{"compound": "Mg₅NiPt₄", "space_group": "P4/mmm, no. 123", "method": "r2SCAN", "heat of formation [eV/atom]": -0.74}
{"compound": "AgSc5Se8", "space_group": "F-43m", "method": "r2SCAN with spin–orbit coupling", "valence-band ΔSO [eV]": 0.24, "spin splitting ΔEVB [meV]": 0.00, "conduction band spin-splitting energy [meV]": 0.00}